[PBE] Pb₂HfTiO₆ (space group P4mm), +0.75% biaxial strain in the (100) plane: static dielectric constant = 101.2
[PET-OMat-S (machine-learned potential)] LaAlSi (space group I4₁md): lowest optical phonon at the zone centre (negative if imaginary) = 103.7 cm⁻¹
[HSE06] Lu₂CoZrO₆ (space group Fm3̄m): computed band gap = 0.00 eV
[HSE06] ScZnAlC2 (space group P-4m2), at 12 GPa: computed band gap = 1.34 eV
[PBE] NbSe₂, 2D sheet, -2.4% biaxial strain in its plane (remark: without LO-TO splitting): highest zone-center phonon frequency = 301 cm⁻¹
[RPBE+D3] Bi₂Te₂S, 2D sheet: mean electron effective mass = 0.10 electron masses
[MACE-MPA-0 (machine-learned potential)] NiFe (space group P2/m), +2.25% shear strain between [100] and [010]: energy relative to the unstrained cell = 1.551 meV/atom, shear stress = 1.933 GPa
[PBEsol] Ru3Ir (space group Pmm2): density of states within about 0.2 eV of the Fermi level = 0.852 states/eV per atom
[PBEsol] NaAlZr2O6 (space group P4/mmm): density = 4.137 g/cm³, mean distance to the nearest neighbour = 2.161 Å, lattice constant a = 4.028 Å, lattice constant c = 8.125 Å, mean distance from the Al site to its 12 nearest neighbours = 2.653 Å
[vdW-DF-cx] NaLaHf₂O₆ (space group Amm2): formation energy = -3.55 eV per atom
[PBEsol] InGaScAlS6 (space group R3): formation energy = -1.03 eV per atom
[MACE-MPA-0 (machine-learned potential)] InTaSe₄ (space group Cmmm): lowest optical phonon at the zone centre (negative if imaginary) = -27.63 cm⁻¹
[rSCAN] Sn₂CdSeTe₂ (space group P3m1) (remark: doubtful): density of states within about 0.2 eV of the Fermi level = 0.030 states/eV per atom
[r2SCAN] ordered PbGe₀.₆Si₀.₄ (space group Cm): density of states within about 0.2 eV of the Fermi level = 0.142 states/eV per atom
[revPBE] Nb: bulk modulus = 165 GPa [expt.: bulk modulus 169 GPa (bcc)]
[PBEsol] Bi3Sb (space group R3m), +1% biaxial strain in the (0001) plane: computed band gap = 0.00 eV
[PBEsol] ilmenite-type MgSnO₃: mean electron effective mass = 0.29 electron masses
[PBEsol] HfZrTiN₃ (space group P3m1), +2.4% uniaxial strain along [11-20]: volume = 11.0 Å³ per atom
[SevenNet-0 (machine-learned potential)] CuFeNi6 (space group Cmmm) (remark: without LO-TO splitting): highest zone-center phonon frequency = 274 cm⁻¹
[LDA] NbTa2MoC4 (space group Cmm2): volume = 10.9 Å³ per atom
[PBE+rVV10L] GeSi₅ (space group P3m1): volume = 20.8 Å³ per atom
[PBE] Al₇P₂As₅ (space group R3m), -0.5% biaxial strain in the (0001) plane: hole mass (harmonic mean over directions) = 0.277 m_e
[PBE] CrN (space group P6̄m2), -2.4% biaxial strain in the (11-20) plane: lattice constant a = 2.642 Å, lattice constant c = 2.534 Å, density = 7.028 g/cm³, mean distance to the nearest neighbour = 1.977 Å, shortest distance from Cr to its first shell of neighbours = 1.977 Å, longest distance from Cr to its first shell of neighbours = 2.002 Å [expt.: unstrained CrN (fcc, Fm-3m): density 6.12 g/cm³]
[PBEsol] TeSe (space group F4̄3m): density = 4.741 g/cm³, mean distance to the nearest neighbour = 2.864 Å, lattice constant a = 6.614 Å, shortest distance from Te to another atom = 2.864 Å